Calculated properties

With r²SCAN+rVV10, we obtain for PCl3 on hydroxylated monoclinic HfO2(-111) with 2.3 terminal and 2.3 bridging OH per nm² (coverage 0.76 per nm², intact) (remark: at best metastable, as a reacted form is lower in r2SCAN+rVV10) a net Bader charge on the adsorbate of 0.00 e and a vacuum level shift on adsorption of -0.09 eV.
Calculations on pristine rutile TiO2(110) after adsorption of 7.8 HBr/nm² (1.15 nm² cell) with r²SCAN+rVV10 (remark: sensitive to the slab's thickness) yield a highest occupied level of the slab's upper half (relative to vacuum) of -7.56 eV and a lowest unoccupied level of the slab's upper half (relative to vacuum) of -6.17 eV.
Calculations on AuCu3-type YIn3 [Pm-3m] ((110) top surface, current along [001], single crystal with fully diffuse surfaces) with r²SCAN + a Boltzmann size-effect model (remark: not checked against measurements; its bulk resistivity comes from a calculation that missed its lab check) yield a square-wire resistivity at 295 K (5 nm wide) of 37.3 μΩ cm, a square-wire resistivity at 295 K (10 nm wide) of 25.3 μΩ cm and a square-wire resistivity at 295 K (20 nm wide) of 19.2 μΩ cm.
With r²SCAN+rVV10, we obtain for tetrakis(ethylmethylamido)hafnium adsorbed on a full inhibitor layer of (dimethylamino)trimethylsilane (bound by SiMe3(NMe2) → SiC5H14N* + ½ H2; 2.0 per nm²) on W (110), bare (1.48 nm² cell) a shortest distance from the molecule's H to an inhibitor's H of 2.19 Å, a height of the precursor's Hf above the undisturbed layer's top heavy atom of 2.9 Å and a net Bader charge of the adsorbed molecule of -0.01 e.
With HSE06 ΔSCF on r²SCAN geometries, we obtain for a nitrogen–carbon defect pair (N(O)–C(Si)) in α-quartz SiO2 (charge -1, atom: Si with 1 N at 1.63 Å and 3 O at 1.65 to 1.66 Å, 1.6 Å from the defect) (remark: such values missed their lab check; the frozen core may make Si's shifts 10 to 20% too large) a core-level Si 2p binding-energy shift (relative to the perfect crystal) of -1.98 eV.
With rev-vdW-DF2//r²SCAN+rVV10, we obtain for TiF4 adsorbed on hydroxylated m-ZrO2(-111), 4.5 bridging OH nm⁻² (coverage 0.75 per nm², intact) (remark: not checked against measurements; a bond of the surface opens) an adsorption energy (negative if bound) of -2.54 eV.
With DFT-r2SCAN, we obtain for a fluorine–gold defect pair (F(i)–Au(Si)) in Si (net spin 0 μB at charge +2 and 1 μB at charge +1) (remark: it has rearranged away from the named sites; one charge would lose its carrier to a band; such values missed their lab check) an emission width at 0 K (electron capture at charge +2) of 0.05 eV.
Calculations on gaseous GaCl3(C2H4) (name: trichloro(ethylene)gallium) with PBE0-D3(BJ)//ωB97X-D3(BJ) (remark: not checked against measurements; DFT may falsely share the charge between the ion's pieces) yield an adiabatic ionization energy (the cation is in loosely held pieces) of 9.76 eV.
With DD-RSH-CAM, we obtain for a silicon interstitial defect in B4C [No. 8] (remark: a lower state may be missing; the guest may have taken a host atom's site; this method missed its lab check) a lowest stable charge of -2 e.
With PBE0-D3(BJ) on r²SCAN+rVV10 geometries, we obtain for the reaction P-O + NH3 → P-NH2 + H-O of one molecule with one P-O bond in borophosphosilicate glass with three B and two P to 14 Si (modelled as Si28B6P4O75) (at one 1.57 Å bond picked as typical, with the attacked P bonded to 4 O, and the leaving O to 1 P and 1 Si at an angle of 138° to the bond) (remark: not checked against measurements; the glass is a bond-switching model; other bonds change too) an energy of the molecule beside the bond before it reacts (relative to the free gas and the empty glass) of -0.47 eV.
Calculations on the reaction Si-CH3 + NH3 → Si-NH2 + CH4 of one molecule with one Si-CH3 bond in porous OSG low-k dielectric (SiCOH) with Si:CH3 = 3:2 (represented by Si27C18O45H54) (at one 1.84 Å bond picked for a low transition state and for a low product, with the attacked Si bonded to 3 O and 1 C, and the leaving C to 3 H and 1 Si at angles of 111°, 111° and 111° to the bond) with r²SCAN+rVV10 (remark: this method missed its lab check on reaction energies; the glass is a bond-switching model) yield a free energy of reaction (each gas at 1 bar, with the by-product removed to the gas, 25 °C) of -0.75 eV, a free energy of reaction (each gas at 1 bar, with the by-product removed to the gas, 400 °C) of -0.71 eV and a free energy of reaction (each gas at 1 bar, with the by-product removed to the gas, 900 °C) of -0.64 eV.
Calculations on the reaction GaCH3(g) + NH2* → NH(GaH(CH3))* (insertion in a surface bond) at a surface Al atom on H-terminated AlN(0001) apart from the reaction site (H on three top atoms in four, a neighbouring Al bears H, 1.00 nm² cell) with RPBE//r²SCAN+rVV10 (remark: not checked against measurements; the surface rearranged as it relaxed) yield a reaction energy (from the separated reactants to the product) of -1.32 eV.
With RPBE//rev-vdW-DF2, we obtain for the dissociation of adsorbed CH3NH2 into adsorbed CH3NH and H on the Hf/N-terminated HfN(100) surface (remark: the program warned about an electronic state; the barrier may be too low, as DFT didn't follow the whole path) an activation barrier from the adsorbed reactant of 1.10 eV and an energy of the transition state relative to the gas-phase reactant of 0.55 eV.
Calculations on silicon dangling bond backed by one germanium, one oxygen and one silicon atom near the interface of HfO2/SiO2 on Si0.5Ge0.5(001) strained to the silicon lattice (0.7 Å into the Si0.5Ge0.5 from interface 1, the upper (001) face of Si0.5Ge0.5 against SiO2, total charge 0, reaction: Si• + H2O → Si-OH + H) with HISS (remark: one path at one site in one model; the released atom ends up bonded, not free; not checked against measurements) yield an energy of the transition state relative to the neutral dangling bond alone and H2O in the gas of 0.66 eV.
Calculations on NH2 adsorbed on Rh(111) precovered with 1.3 (Cp) per nm² (1.57 nm² cell) with RPBE//rev-vdW-DF2 (remark: the same calculation in rev-vdW-DF2 missed its lab check on clean surfaces; the clean surface's cell may differ in width) yield a change in adsorption energy from the clean surface (positive if weaker) of 0.12 eV.
Calculations on layer-doped Pca21 HfO2 (Al cation fraction 12.5%, adjacent cation planes parallel to the ab plane filled in succession, charge compensated by vacancies on 3.12% of the O sublattice) (stress-free, Hf28Al4O62 cell, single domain, axis 1 the long one and 3 along the polarization as counted from fluorite) with DFT-PBEsol (remark: not checked against measurements) yield a piezoelectric constant e33 of -1.13 C/m², a piezoelectric constant e31 of -1.85 C/m², a piezoelectric constant e32 of -1.21 C/m², a piezoelectric constant e15 of -0.35 C/m² and a piezoelectric constant e24 of 0.83 C/m².
Calculations on an oxygen interstitial defect in Nb (in the lowest form on its migration path) with DFT-PBEsol (remark: this method missed its lab check) yield a lowest principal value of the elastic dipole (positive if it expands the crystal) of 5.9 eV, a middle principal value of the elastic dipole (positive if it expands the crystal) of 5.9 eV and a highest principal value of the elastic dipole (positive if it expands the crystal) of 14.4 eV.
Calculations on SiClI3* → SiI3* + Cl* on the Si-terminated C54-TiSi2(111) surface with r²SCAN+rVV10//rev-vdW-DF2 (remark: the same calculation in rev-vdW-DF2 missed its lab check; only an estimate, as no saddle converged) yield an activation barrier from the adsorbed reactant of 0.48 eV and an energy of the transition state relative to the gas-phase reactant of -0.20 eV.
With RPBE//rev-vdW-DF2, we obtain for the reaction CH3C(CH2)NCHC* → CH3C(CH)NCHC* + H* on Si-terminated CoSi2(111) (remark: not checked against measurements) a reaction energy (each species adsorbed separately) of -0.44 eV.
With DFT-r2SCAN, we obtain for an O atom (bonded to 3 In; 2.95 Å from the defect) at an O vacancy holding one H (charge -1; as H on metal; the missing O was bonded to 3 In; nearest metals In at 1.7 Å, In at 1.9 Å, In at 2.4 Å, Ga at 3.4 Å and In at 3.4 Å) in a-InGaO (In:Ga = 1:1) (remark: not checked against measurements; a learned potential made the glass; metals trap two of the electrons, and in HSE06 such forms are almost never as stable as charge +1; without the cell's charged background, about 0.2 eV higher per unit of positive charge; with the core hole its sign may differ) an initial-state O 1s binding-energy shift (relative to its element's mean in the defect-free film) of -0.61 eV and an initial-state O 1s binding-energy shift (relative to the same atom without the defect) of 0.01 eV.
Calculations on LaRuGe3 [No. 107] (r2SCAN structure) with PBEsol + Boltzmann transport with a constant mean free path (remark: the same calculation in r2SCAN missed its lab check) yield an ordinary weak-field Hall coefficient at 295 K (negative if electron-like) (field along a) of 0.027 ×10⁻¹⁰ m³/C, an ordinary weak-field Hall coefficient at 295 K (negative if electron-like) (field along c) of 1.80 ×10⁻¹⁰ m³/C and an ordinary weak-field Hall coefficient at 295 K (negative if electron-like) (averaged over directions) of 0.618 ×10⁻¹⁰ m³/C.
Calculations on an O atom (bonded to 3 Ga; 3.73 Å from the defect) at interstitial H (charge -1; as a hydroxyl; nearest metals Ga at 2.6 Å, Ga at 2.6 Å, Ga at 2.8 Å, Ga at 2.9 Å and Ga at 3.1 Å) in Ga2O3 in the amorphous phase with DFT-r2SCAN (remark: not checked against measurements; a learned potential made the glass; metals trap two of the electrons, and in HSE06 such forms are almost never as stable as charge +1; includes a lasting rearrangement of the glass; without the cell's charged background, about 0.2 eV higher per unit of positive charge; with the core hole its sign may differ) yield an initial-state O 1s binding-energy shift (relative to its element's mean in the defect-free film) of 0.33 eV and an initial-state O 1s binding-energy shift (relative to the same atom without the defect) of 0.10 eV.
Calculations on the gas-phase dissociative ionization e⁻ + GaMe(PH3) → GaMe + PH3⁺ + 2 e⁻ with B2GP-PLYP-D3(BJ)//ωB97X-D3(BJ) (remark: not checked against measurements) yield a thermochemical threshold energy at 0 K of 9.83 eV.
Calculations on Au substitutional at the S site of freestanding single-layer 1T-HfS2 with dielectric-dependent range-separated hybrid r²SCAN (remark: a shallow level, mostly set by the cell's size; depends on the cell's size; such values missed their lab check) yield a transition level above valence band (+1/0) of 2.40 eV, a transition level below conduction band (+1/0) of 0.66 eV and a transition level relative to the vacuum level (+1/0) of -5.10 eV.
With ωB97M-V//ωB97X-D3(BJ), we obtain for the gas-phase reaction HN(CH3)2 + cyclo[CH2SiH2CH2SiH2] → CH3N(CH3)SiH2CH2SiH2CH3 (second reactant: a molecular model of a carbosilane ring of two Si; surface modeled: a low-k organosilicate) (remark: not checked against measurements) a reaction enthalpy at 298 K of -136.3 kJ/mol, a Gibbs energy of reaction at 100 °C and 1 bar of -82.4 kJ/mol, a Gibbs energy of reaction at 200 °C and 1 bar of -67.3 kJ/mol, a Gibbs energy of reaction at 300 °C and 1 bar of -52.2 kJ/mol and a Gibbs energy of reaction at 400 °C and 1 bar of -37.2 kJ/mol.
With DFT-HSE06, we obtain for Mg migration by the interstitial mechanism in wurtzite ZnO [P63mc] (path: the lowest for long-range travel within one plane, charge +2) (remark: a rival form or path lies close; not checked against measurements) a migration volume (positive if pressure raises the barrier) of 2.0 Å³, a slope of the migration barrier with tensile biaxial strain in the (001) plane of -10 meV/%, a slope of the migration barrier with tensile strain under uniaxial stress along [100] (minimum over orientations) of -15 meV/% and a slope of the migration barrier with tensile strain under uniaxial stress along [100] (maximum over orientations) of 13 meV/%.
With ωB97X-D3(BJ), we obtain for gaseous SnCl3(OSiMe3)⁺ (doublet, cation of: trichloro(trimethylsiloxo)tin) a largest Cl-Sn-O angle of 107 degrees.
With PBEsol ΔSCF on r²SCAN+rVV10 geometries, we obtain for an N atom (bonded to C and N, and to Ru of the surface) of intact adsorbed 1,2,4-triazole on Ru(0001), with a quarter layer of O in hcp hollows (2×2) (coverage 0.99 per nm²) (remark: its lab check passed, but had no case like this) a core-level N 1s binding energy (from the Fermi level, calibrated to one measured line) of 400.16 eV.
Calculations on the gas-phase reaction PH2(NEtMe) → PH3 + MeN=CHMe with ωB97M-V//PBE0-D3(BJ) (remark: not checked against measurements) yield an activation enthalpy at 298 K (one step) of 335.6 kJ/mol, a Gibbs energy of activation at 298 K and 1 bar (one step) of 337 kJ/mol, a Gibbs energy of activation at 500 K and 1 bar (one step) of 338 kJ/mol and a Gibbs energy of activation at 700 K and 1 bar (one step) of 338 kJ/mol.
Calculations on an O atom (bonded to 3 In; to 4 In without the defect; 2.99 Å from the defect) at interstitial H (charge +1; as a hydroxyl; nearest metals In at 2.5 Å, In at 2.7 Å, In at 2.8 Å, In at 2.8 Å and In at 2.9 Å) in a-InZnO (In:Zn = 5:1) with HSE06 on r²SCAN geometries (remark: such values missed their lab check; a learned potential made the glass; the sign means little, as η is near 1) yield a quadrupole coupling C_Q of ¹⁷O of 2.42 MHz.
Calculations on MoO(NH)(OH)* decomposition to MoO2(NH)* + H* over Mo/N-terminated β-Mo2N(001) with harmonic transition-state theory on rev-vdW-DF2 (remark: this method missed its lab check on barriers; the program warned about an electronic state) yield a log10 of the forward rate constant in s⁻¹ (200 °C) of 6.2, a log10 of the forward rate constant in s⁻¹ (300 °C) of 7.4, a log10 of the forward rate constant in s⁻¹ (400 °C) of 8.3 and a log10 of the backward rate constant in s⁻¹ (300 °C, per site at unit coverages) of 1.2.
Calculations on B2 YCd [Pm-3m] (r2SCAN structure) with PBEsol + Boltzmann transport with a constant mean free path (remark: not checked against measurements) yield a transverse orbital magnetoresistance Δρ/ρ (averaged over three axes, with field times mean free path at 100 T nm) of 1.6 %, a transverse orbital magnetoresistance Δρ/ρ (averaged over three axes, with field times mean free path at 1000 T nm) of 26 %, a longitudinal orbital magnetoresistance Δρ/ρ (averaged over three axes, with field times mean free path at 100 T nm) of 0.58 % and a longitudinal orbital magnetoresistance Δρ/ρ (averaged over three axes, with field times mean free path at 1000 T nm) of 9.6 %.